First-principles data

| Compound | Space group | Case | Theory | Remark | Total energy with respect to the P31c structure [meV/atom] |
|---|---|---|---|---|---|
| cubic Si3N4 | - | - | PBE+D4 | doubtful: it includes the strain energy of another functional's geometry | 50.71 |
| β-Ge3N4 | P63/m | starting from the P63 structure | WC | doubtful: it includes the strain energy of another functional's geometry | 1.65 |